DFT results

At the DD-PBE0 on HSE06 geometries level, Y on Hf's site in HfO2 (space group Pca21) (charge 0, spin 1/2, about C1 symmetry, nucleus: Hf with 7 O at 2.02 to 2.22 Å, 2.2 Å from the atom with the most spin) (remark: a lower, rearranged state exists; the defect's images may have set the spin's place; the electron may be partly the host's own; the isotropic part lacks core polarization) shows an isotropic ¹⁷⁷Hf hyperfine coupling a of -21.6 MHz and an axial ¹⁷⁷Hf hyperfine coupling b (A∥ = a + 2b) of -0.73 MHz.